According to DFT (r2SCAN), CdZn3Se3Te (space group Pmm2) (+2.4% uniaxial strain along [010]) has a strain energy Es of 2.966 meV atom⁻¹ and a σ (uniaxial, tension positive) of 1.531 GPa.
At the DFT-PBEsol level, TlInZnSiTe4 (space group I222, no. 23) (+0.5% uniaxial deformation along [100]) shows a strain energy Es of 0.123 meV atom⁻¹ and a σ (uniaxial, tension positive) of 0.276 GPa.
At the EAM (force field) level, TaFePtPd (space group I-4m2, no. 119) ((001) plane strained biaxially by -2%) (remark: doubtful: it relaxed to a cell whose proportions differ from the given one's by over 8%) shows a strain energy Es of 3.984 meV atom⁻¹ and an average in-plane normal stress (+ tensile, − compressive) of -2.297 GPa.
At the DFT (r2SCAN) level, InGa2AlAs4 (space group Amm2, no. 38) (-1% uniaxial deformation along [100]) shows a strain energy Es of 0.818 meV atom⁻¹ and a σ (uniaxial, tension positive) of -1.091 GPa.
At the DFT (LDA) level, NaIn3P2Te2 (space group P-4m2, no. 115) ((001) plane strained biaxially by -3%) shows a strain energy Es of 11.24 meV atom⁻¹ and an average in-plane normal stress (+ tensile, − compressive) of -2.068 GPa.
At the DFT (r2SCAN) level, LuMoO4Br (space group P-1, no. 2) ([001] axis strained by +1.6%, remaining dimensions unchanged) shows a strain energy Es of 1.654 meV atom⁻¹ and a σ (uniaxial, tension positive) of 1.897 GPa.
According to r²SCAN+D3(BJ), copper(I) dicyanamide (space group Cmcm, no. 63) ((001) plane strained biaxially by -1%) has a strain energy Es of 0.275 meV atom⁻¹ and an average in-plane normal stress (+ tensile, − compressive) of -0.350 GPa.
At the MEAM (force field) level, AlN (space group F-43m) (+1.2% shear strain between [001] and [110]) shows a strain energy Es of 0.459 meV atom⁻¹ and a shear stress of 1.179 GPa.
At the r²SCAN+D3(BJ) level, Sr3Ca3GeO8 (space group C2/m) (-3% biaxial strain in the (001) plane) shows a strain energy Es of 23.38 meV atom⁻¹ and an average in-plane normal stress (+ tensile, − compressive) of -8.814 GPa.
At the DFT-PBEsol level, LiC2O2 (space group C2/m, no. 12) ((010) plane strained biaxially by +2%) shows a strain energy Es of 2.568 meV atom⁻¹ and an average in-plane normal stress (+ tensile, − compressive) of 1.803 GPa.
At the PET-OMAD-S+D3(BJ) (machine-learned potential) level, In5Al2P4As3 (space group R3m, no. 160) ((0001) plane strained biaxially by +0.8%) shows a strain energy Es of 1.214 meV atom⁻¹ and an average in-plane normal stress (+ tensile, − compressive) of 1.030 GPa.
At the DFT (LDA) level, RbCd4P2As (space group R-3m, no. 166) ((0001) plane strained biaxially by +1.5%) shows a strain energy Es of 3.383 meV atom⁻¹ and an average in-plane normal stress (+ tensile, − compressive) of 1.576 GPa.